Computed values

compound & symmetry & functional & U-projected spin moment magnitude from a calculation with spin-orbit coupling [μ_B] & total spin magnetization with SOC [μB per formula unit] \\
\hline
Cl$_{6}$HgTl$_{2}$U & P1, No. 1 & r²SCAN+U & 1.76 & 1.90 \\